According to r2SCAN, a zinc interstitial in β-Si<sub>3</sub>N<sub>4</sub> (P6<sub>3</sub>/m) (charge +2) has a Zn–N interatomic distance (3 closest N neighbours) of 2.20 Å.

According to PBEsol, Zn on B's site in BN (F-43m) (charge +1, 2 unpaired electrons) (remark: rough, as its spin state depends on the k-points) has a d(Zn–N) to the closest N atom of 1.78 Å, a bond-stretching force constant k between Zn and its nearest N neighbor of 20.8 eV/Å², a distance from Zn to each of its 2nd to 4th closest N neighbours of 1.82 Å and a radial force constant k<sub>r</sub> between Zn and each of the 2nd to 4th closest neighbouring N atoms of 15.3 eV/Å².